DFT results

We ran scalar-relativistic ωB97M-V on a single gas-phase pair of neutral Cl and Cs atoms (lowest electronic state found, relative to the separate atoms) (remark: not checked against measurements) and found that its potential energy of interaction with the atoms 0.25 Å apart is 9632.7 eV, its potential energy of interaction with the atoms 0.3 Å apart is 6366.1 eV, its potential energy of interaction with the atoms 0.35 Å apart is 4290.3 eV, its potential energy of interaction with the atoms 0.4 Å apart is 3012.5 eV, its potential energy of interaction with the atoms 0.45 Å apart is 2195.2 eV and its potential energy of interaction with the atoms 0.5 Å apart is 1650.0 eV.